Calculations on NdTh(0001) surface (R3̄m, no. 166) with DFT (r2SCAN) yield a surface energy of 0.96 J/m².

With r2SCAN+DMFT at 600 K with a fixed double counting, we obtain for BaCuB₂O₅ (C2, no. 5) (double counting: fixed, bands: r2scan, kelvin: 600) a magnetic ions' share of the states at the poorer edge of the gap by DMFT, taken as 0 if there is no gap or a wide band sets it of 32 %.

With r2SCAN+rVV10, we obtain for Sc₂Si (Pnma, no. 62) a volume of 20.3 Å³ per atom.

With DFT (r2SCAN), we obtain for Cr3MnAl2 (P4mm) a volume of 13.7 Å³ per atom.

With DFT (r2SCAN), we obtain for LiPtBi (F4̄3m, no. 216) a shear modulus of 19 GPa and a Young's modulus of 52 GPa.

With r2SCAN+rVV10, we obtain for C₄P₂F₁₂ (P1̄, no. 2) a volume of 12.9 Å³ per atom.

With DFT (r2SCAN), we obtain for α-Ta2C (P-3m1) (face: (0 0 1)) a surface energy of the lowest termination of (001) of 3.13 J/m² and a work function of the lowest termination of (001) of 4.95 eV.

Calculations on GeP₂S₆ (R3, no. 146) with r2SCAN+rVV10 yield a shear modulus of 19 GPa and a Young's modulus of 47 GPa.